At the r2SCAN+rVV10 level, monoclinic LuTiO3I (C2/m) shows a CBM effective mass of 7.40 m₀.